Simulation summary

K(H2SO4)(HSO4) [P21/c], (001)-oriented surface, top layer H, then O (out of KO2), half a plane of S2O2, 2 O, H, O, H, O, O, S, KO (out of KO2) and H, from the bulk band edges | DFT-r2SCAN | ionization potential 7.37 eV
ScRhO3 [P21/c], (010)-oriented surface, top layer half a plane of O, then Sc2O2, from the bulk band edges | DFT-r2SCAN | ionization potential 5.27 eV
hexagonal sodium bismuthide [P63/mmc], (0001)-oriented surface, top layer Na, then NaBi, from the bulk band edges | DFT-HSE06 | ionization potential 2.97 eV
Bi2NiGaO6 [R3], (0001)-oriented surface, top layer Ni, then 3 O, from the bulk band edges | DFT-r2SCAN | ionization potential 5.01 eV
Ba2LaBiO6 [C2/m], (001)-oriented surface, top layer half a plane of La, then O, from the bulk band edges | DFT-HSE06 | ionization potential 4.10 eV
CaCu2O4 [Pmna], (010) surface, ending in half a plane of O over Cu, from the bulk band edges | DFT-r2SCAN | ionization potential 7.80 eV
TiP2S6 [Fdd2], (100) surface, ending in half a plane of S over S, P, half a plane of S and Ti, from the bulk band edges | DFT-r2SCAN | ionization potential 6.31 eV
MgZn2O3 [Cc], (13-3)-oriented surface, top layer MgZn2O3, then MgZn2O3, from the bulk band edges | DFT-r2SCAN | ionization potential 5.98 eV